When the etch step (*O)2Si(OH)2 + HF(g) + H2O(g) → (*O)SiF(OH)2 + *OH + H2O(g) (HF breaking the Si-O back bond, with H2O as the proton's relay) on amorphous SiO2 (4.1 OH/nm²) (initial Si site coordination: 4 O at 1.60/1.63/1.64/1.64 Å, A_cell = 1.45 nm²) is calculated with r2SCAN+rVV10 (remark: one patch of a glass that a learned potential made; one site of one small amorphous model; the surface is metastable, as it has a lower form), the zero-point correction to the activation barrier (from the adsorbed state) is 0.04 eV, the zero-point correction to the transition-state energy (relative to the separated reactants) is 0.21 eV, the zero-point correction to the co-adsorption energy of both molecules before reaction is 0.17 eV and the zero-point correction to the reaction energy (from the separated reactants to the separated products) is 0.07 eV.
We ran r2SCAN+rVV10 on the ligand transfer F* + WCl6 → Cl* + WFCl5, which hands Cl to a top Hf atom (originally bonded to 6 F) on (100) facet of HfF4 (in-plane supercell area: 1.52 nm2) and found that its zero-point correction to the activation barrier (from the adsorbed state) is 0.00 eV, its zero-point correction to the transition-state energy (relative to the separated reactants) is 0.03 eV, its zero-point correction to the adsorption energy before reaction is 0.03 eV and its zero-point correction to the reaction energy (from the separated reactants to the separated products) is 0.00 eV.
When the etch step *OH + *OH → *O + H2O(g) (H2O forming from OH and a neighbouring OH; once the site has reacted with 2 HF) on unpassivated surface of amorphous Al2O3 (at a site with one O that starts bonded to H at 0.97, Al at 1.86 and Al at 1.87 Å, whose 0.97 Å bond breaks, 1.11 nm² cell) is calculated with r2SCAN+rVV10 (remark: one patch of a glass that a learned potential made; the initial surface may have a lower form), the zero-point correction to the activation barrier is 0.00 eV and the zero-point correction to the reaction energy (to the separated products) is -0.09 eV.
When the reaction TaCl5 → TaCl4* + Cl* (dissociative adsorption) on clean (111) surface of Cu (0.88 nm² simulation cell) is calculated with r2SCAN+rVV10, the zero-point correction to the activation barrier (from the adsorbed state) is -0.01 eV, the zero-point correction to the transition-state energy (relative to the separated reactants) is -0.01 eV, the zero-point correction to the adsorption energy before reaction is 0.00 eV and the zero-point correction to the reaction energy (from the separated reactants to the product) is 0.00 eV.
We ran r2SCAN+rVV10 on the reaction CH3* + H* → CH4(g) (recombinative desorption) at two bonded surface atoms (C-CH3 and C-H) on otherwise H-terminated diamond (110) surface (1.07 nm² simulation cell) (remark: the saddle covers only part of the step) and found that its zero-point correction to the activation barrier (from the start of the path) is -0.35 eV.
We ran r2SCAN+rVV10 on the reaction Si-N-H* + AlCl3 → Si-N-AlCl2* + HCl (next cycle's ligand exchange; following N-H* + SiCl4 → N-SiCl3* + HCl and then N-SiCl3* + NH3 → N-SiCl2(NH2)* + HCl and then N-SiCl2(NH2)* + NH3 → N-SiCl(NH2)2* + HCl and then N-SiCl(NH2)2* + NH3 → N-Si(NH2)3* + HCl; the grafted Si is bonded to one NH of the surface) on (0001)-oriented beta-Si3N4 with surface concentrations of 6.0 NH2/nm2 and 6.0 NH/nm2 (computational cell spanning 1.50 nm^2) and found that its zero-point correction to the activation barrier (from the adsorbed state) is -0.08 eV, its zero-point correction to the transition-state energy (relative to the separated reactants) is -0.01 eV, its zero-point correction to the adsorption energy before reaction is 0.07 eV and its zero-point correction to the reaction energy (from the separated reactants to the separated products) is -0.13 eV.
When the reaction Si-H* + SiH(NMe2)3 → Si-SiH(NMe2)2* + HNMe2 (ligand exchange on a hydrogen-ended surface) on Si(111), with one H on each top Si atom (1.15 nm² cell) is calculated with r2SCAN+rVV10 (remark: the saddle covers only part of the step), the zero-point correction to the activation barrier (from the adsorbed state) is 0.11 eV and the zero-point correction to the transition-state energy (relative to the separated reactants) is 0.12 eV.
When the reaction F* + H* → HF(g) (recombinative desorption) at two bonded surface atoms (Si-F and C-H) on 4H-SiC(11-20) slab with the remaining surface sites capped by H atoms (computational cell spanning 1.07 nm^2) is calculated with r2SCAN+rVV10, the zero-point correction to the activation barrier is -0.08 eV and the zero-point correction to the reaction energy (to the separated products) is -0.14 eV.
We ran r2SCAN+rVV10 on the reaction MgCp2 → Mg(C5H5)* + C5H5* (dissociative adsorption) on bare HfO2(-111) (monoclinic) (computational cell spanning 1.31 nm^2) and found that its zero-point correction to the activation barrier (from the adsorbed state) is -0.02 eV, its zero-point correction to the transition-state energy (relative to the separated reactants) is -0.01 eV, its zero-point correction to the adsorption energy before reaction is 0.01 eV and its zero-point correction to the reaction energy (from the separated reactants to the product) is -0.01 eV.
When the reaction Ga(CH3)3(g) + H* → Ga(CH3)2* + CH4(g) (exchange with a surface group; the two bonds swap partners) at a surface Ge atom on H-covered Ge(111) (1.25 nm² simulation cell) is calculated with r2SCAN+rVV10, the zero-point correction to the activation barrier (from the adsorbed state) is 0.01 eV, the zero-point correction to the transition-state energy (relative to the separated reactants) is 0.03 eV, the zero-point correction to the adsorption energy before reaction is 0.03 eV and the zero-point correction to the reaction energy (from the separated reactants to the separated products) is 0.09 eV.
When the reaction CCl4(g) → CCl3* + Cl* (dissociative adsorption; CCl3 goes to the As atom and Cl to the Ga atom) at a threefold atom at the trench's edge and the dimer atom that it bears (bare Ga and bare As) on clean GaAs(001)-β2(2×4) (2.55 nm² cell) is calculated with r2SCAN+rVV10 (remark: a carrier lies partly on the slab's underside; a structure isn't fully relaxed; its electronic state is in doubt), the zero-point correction to the activation barrier (from the adsorbed state) is -0.01 eV and the zero-point correction to the transition-state energy (relative to the separated reactants) is 0.00 eV.
We ran r2SCAN+rVV10 on the reaction Zn(CH3)2(g) → ZnCH3* + CH3* (dissociative adsorption; ZnCH3 goes to the P atom and CH3 to the In atom) at two top atoms that face each other across a trough (bare In and bare P) on clean (110)-oriented InP surface (1.47 nm² simulation cell) and found that its zero-point correction to the activation barrier (from the adsorbed state) is 0.00 eV, its zero-point correction to the transition-state energy (relative to the separated reactants) is 0.01 eV, its zero-point correction to the adsorption energy before reaction is 0.01 eV and its zero-point correction to the reaction energy (from the separated reactants to the product) is 0.04 eV.
When the ligand transfer F* + BCl3 → Cl* + BFCl2, which hands Cl to the added Al atom (originally bonded to 5 F; already with 1 Cl in place of as many F) on α-AlF3(01-12) with one extra AlF3 formula unit (in-plane supercell area: 1.92 nm2) is calculated with r2SCAN+rVV10 (remark: the saddle may be that of another motion), the zero-point correction to the activation barrier (from the adsorbed state) is -0.01 eV and the zero-point correction to the transition-state energy (relative to the separated reactants) is 0.02 eV.
We ran r2SCAN+rVV10 on the reaction I* + H* → HI(g) (recombinative desorption) at an adatom and the nearest rest atom (Ge-I and Sn-H) on otherwise clean Ge(111)-2×2 with adatoms (1.66 nm² cell) (remark: the saddle may be that of another motion) and found that its zero-point correction to the activation barrier is -0.05 eV.
We ran r2SCAN+rVV10 on the reaction N-H* + WF6 → N-WF5* + HF (first ligand exchange) on GaN(10-10), with one NH2 on each top Ga and one H on each top N (0.99 nm² cell) (remark: other bonds change too) and found that its zero-point correction to the activation barrier (from the adsorbed state) is -0.14 eV, its zero-point correction to the transition-state energy (relative to the separated reactants) is -0.07 eV and its zero-point correction to the reaction energy (from the separated reactants to the separated products) is -0.07 eV.
When the reaction O-In(NMe2)2* + H2O → O-In(NMe2)(OH)* + HNMe2 (co-reactant's ligand exchange; following O-H* + In(NMe2)3 → O-In(NMe2)2* + HNMe2; the grafted In is bonded to one O and two OH of the surface) on hydroxylated β-Ga2O3(010), with 5.8 terminal OH and 5.8 bridging OH per nm² (1.37 nm² cell) is calculated with r2SCAN+rVV10 (remark: the saddle covers only a later part of the step), the zero-point correction to the activation barrier (from the start of the path) is -0.01 eV and the zero-point correction to the transition-state energy (relative to the separated reactants) is 0.20 eV.